DFT results

According to DD-PBE0, interstitial O in loosely packed, low-density amorphous InGaZnO4 (5.53 g/cm³) (at a site where it rests at charge 0 as a peroxide ion, with O bonded to Zn at 2.00 Å, Ga at 2.05 Å, In at 2.38 Å, and O bonded to Zn at 1.97 Å, Zn at 2.11 Å) (remark: a learned potential made the glass; not checked against measurements, and a related check on crystals missed; a single hole may be bound too weakly; one site in one model; includes a lasting rearrangement of the glass) has an E_CBM - E(0/-) of 1.47 eV, an E_CBM - E(-/2-) of 1.74 eV, an E(0/-) - E_VBM of 2.24 eV and an E(-/2-) - E_VBM of 1.97 eV. At the HSE06 (relaxed in HSE06) level, amorphous indium zinc oxide (In:Zn = 5:1 in atomic ratio) with interstitial oxygen (site where the 0 charge state forms a peroxide anion, one O coordinated to three In at 2.19, 2.20 and 2.64 Å, the other to two In at 2.13 and 2.29 Å) (remark: a learned potential made the glass; not checked against measurements, and a related check on crystals missed; one site in one model; includes a lasting rearrangement of the glass; a lower form of another sort isn't counted) shows an E_CBM - E(0/-) of 0.18 eV and an E(0/-) - E_VBM of 1.82 eV. At the DFT-r2SCAN level, O_i defect in amorphous In-Ga-Zn oxide, cation ratio In:Ga:Zn = 2:1:2 (at a site where it rests at charge 0 as a peroxide ion, with O bonded to Zn at 1.99 Å, Zn at 2.05 Å, and O bonded to Ga at 2.10 Å, In at 2.24 Å, Zn at 2.25 Å) (remark: a learned potential made the glass; not checked against measurements, and a related check on crystals missed; the RPA puts such levels lower in energy; one site in one model) shows an E_CBM - E(0/2-) of 0.65 eV. According to DD-RSH-CAM, C_S in molybdenite (MoS2) (space group P63/mmc, no. 194) has an E_CBM - E(0/-) of 0.68 eV. At the DD-PBE0 level, V_O defect in amorphous In-Ga-Zn oxide, In/Ga/Zn = 5/1/3 (independent structural model 2 with 168 atoms) (remark: a learned potential made the glass; not checked against measurements) shows an energy of the conduction band minimum relative to the (+2/0) transition level, between each charge state's most favourable site of -0.25 eV. According to DD-RSH-CAM, Ti_i in ordered Hf0.5Zr0.5O2 (space group Cmmm, no. 65) (remark: a lower state may be missing; less sure for a partly filled d or f shell; this method missed its lab check) has an E_CBM - E(+/-) of 0.58 eV. According to HISS, amorphous gallium zinc oxide (5:1 Ga:Zn) with one O replaced by N (O site, originally CN = 3 with r(O–Ga) = 1.81, 1.92 Å and r(O–Zn) = 2.02 Å) (remark: a learned potential made the glass; not checked against measurements, and a related check on crystals missed; one site in one model) has an E_CBM - E(+/-) of 2.06 eV and an E(+/-) - E_VBM of 2.38 eV. At the DD-PBE0 level, amorphous indium gallium oxide (1:2 In:Ga) with one O replaced by Cl (O site originally coordinated by four Ga atoms at 1.88, 1.94, 2.03 and 2.07 Å) (remark: a learned potential made the glass; not checked against measurements; one site in one model; one of its charges may have a lower form; includes a lasting rearrangement of the glass) shows an E_CBM - E(+/-) of -0.28 eV. At the DFT-HSE06 level, O_i defect in amorphous In-Ga-Zn oxide, cation ratio In:Ga:Zn = 2:1:3 (at a site where it rests at charge 0 as a peroxide ion, with O bonded to Zn at 2.01 Å, Ga at 2.13 Å, Zn at 2.39 Å, and O bonded to Zn at 1.98 Å, Zn at 2.09 Å, In at 2.50 Å) (remark: a learned potential made the glass; not checked against measurements, and a related check on crystals missed; a single hole may be bound too weakly; one site in one model; includes a lasting rearrangement of the glass) shows an E_CBM - E(-/2-) of 0.72 eV and an E(-/2-) - E_VBM of 1.39 eV. According to HISS, O_i defect in amorphous In-Ga-Zn oxide, cation ratio In:Ga:Zn = 1:3:2 (at a site where it rests at charge 0 as a peroxide ion, with O bonded to Ga at 1.94 Å, Ga at 2.12 Å, and O bonded to Zn at 2.02 Å, Ga at 2.16 Å, Zn at 2.19 Å) (remark: a learned potential made the glass; not checked against measurements, and a related check on crystals missed; a single hole may be bound too weakly; one site in one model; a lower form of another sort isn't counted) has an E_CBM - E(0/-) of 1.71 eV, an E_CBM - E(-/2-) of 2.52 eV, an E(0/-) - E_VBM of 1.99 eV and an E(-/2-) - E_VBM of 1.18 eV. At the DD-PBE0 level, amorphous gallium zinc oxide (Ga:Zn = 1:1 in atomic ratio) with interstitial oxygen (at a site where it rests at charge 0 as a peroxide ion, with O bonded to Zn at 1.96 Å, Zn at 2.07 Å, and O bonded to Zn at 2.03 Å, Zn at 2.16 Å, Zn at 2.19 Å, Zn at 2.42 Å) (remark: a learned potential made the glass; not checked against measurements, and a related check on crystals missed; a single hole may be bound too weakly; one site in one model; may include the glass's own relaxation; a lower form of another sort isn't counted) shows an E_CBM - E(0/-) of 1.50 eV, an E_CBM - E(-/2-) of 2.67 eV, an E(0/-) - E_VBM of 2.54 eV and an E(-/2-) - E_VBM of 1.37 eV. According to DFT-HSE06, H_i defect in amorphous In-Si-Zn oxide, cation ratio In:Si:Zn = 3:1:2 (sample average) (remark: a learned potential made the glass; not checked against measurements; the RPA puts such levels lower in energy) has a depth of the (+1/-1) level below the conduction band edge with each charge state at its most stable site and only the hydride counted at -1 of -0.73 eV. According to HISS, the H_i defect in amorphous In-Ga-Sn-Zn oxide (In:Ga:Sn:Zn = 2:1:1:2) (site-averaged) (remark: a learned potential made the glass; not checked against measurements) has a level depth E_C − ε(+1/-1) with charge -1 limited to the hydride form of -0.69 eV. According to DFT-HSE06, Ti_i in ordered Sc0.125Al0.875N (space group Cm, no. 8) (alloy with an ordered atomic arrangement) (remark: a lower state may be missing; less sure for a partly filled d or f shell; a charge may not be stable; the host's gap may be too narrow; this method missed its lab check) has an E_CBM - E(0/3-) of 0.22 eV. According to DD-RSH-CAM, Ti on Si's site in GeSi3 (space group P-4m2) (an ordered alloy, on the 2g site with 2 Si + 2 Ge neighbours at a mean 2.38 Å) (remark: less sure for a partly filled d or f shell; this method missed its lab check) has an E_CBM - E(0/-) of 0.17 eV. According to HSE06 (relaxed in HSE06), amorphous indium magnesium oxide (In:Mg = 5:1 in atomic ratio) with interstitial hydrogen (independent structural model 1 with 145 atoms) (remark: a learned potential made the glass; not checked against measurements; the RPA puts such levels lower in energy) has a depth of the (+1/-1) level below the conduction band edge with each charge state at its most stable site and only the hydride counted at -1 of -1.16 eV and an energy of the conduction band minimum relative to the (+1/-1) transition level, between each charge state's most favourable site of -0.79 eV. At the HISS level, H_i defect in amorphous In-Ga-Sn oxide, cation ratio In:Ga:Sn = 4:1:1 (independent structural model 2 with 155 atoms) (remark: a learned potential made the glass; not checked against measurements) shows a depth of the (+1/-1) level below the conduction band edge with each charge state at its most stable site and only the hydride counted at -1 of -0.76 eV and an energy of the conduction band minimum relative to the (+1/-1) transition level, between each charge state's most favourable site of -0.18 eV. According to DFT-HSE06, amorphous indium gallium oxide (In:Ga = 2:1 in atomic ratio) with interstitial oxygen (where the defect of charge 0 is a peroxide species, first O coordinated to Ga at 2.07 Å and In at 2.31 and 2.55 Å, second to In at 2.14 and 2.19 Å) (remark: a learned potential made the glass; not checked against measurements, and a related check on crystals missed; the RPA puts such levels lower in energy; one site in one model) has an E_CBM - E(0/2-) of 0.79 eV. According to DFT-r2SCAN, amorphous indium silicon oxide (In:Si = 5:1 in atomic ratio) with interstitial hydrogen (independent structural model 1 with 155 atoms) (remark: a learned potential made the glass; not checked against measurements; the RPA puts such levels lower in energy) has a depth of the (+1/-1) level below the conduction band edge with each charge state at its most stable site and only the hydride counted at -1 of -1.04 eV. At the DFT-HSE06 level, As_i in B-Nb2O5 (space group C2/c, no. 15) (remark: a lower state may be missing; the host's gap is unsure; this method missed its lab check) shows an E_CBM - E(3+/2+) of 0.49 eV and an E_CBM - E(2+/-) of 0.48 eV. At the HSE06 (relaxed in HSE06) level, amorphous indium scandium oxide (In:Sc = 5:1 in atomic ratio) with interstitial hydrogen (site-averaged) (remark: a learned potential made the glass; not checked against measurements; the RPA puts such levels lower in energy) shows a level depth E_C − ε(+1/-1) with charge -1 limited to the hydride form of -0.97 eV. At the HSE06 (relaxed in HSE06) level, O_i defect in amorphous In-Ga-Zn oxide, cation ratio In:Ga:Zn = 2:3:1 (where the defect of charge 0 is a peroxide species, first O coordinated to Ga at 1.97 Å and In at 2.33 and 2.57 Å, second to In at 2.28 and 2.43 Å) (remark: a learned potential made the glass; not checked against measurements, and a related check on crystals missed; the RPA puts such levels lower in energy; one site in one model) shows an E_CBM - E(0/2-) of 1.23 eV.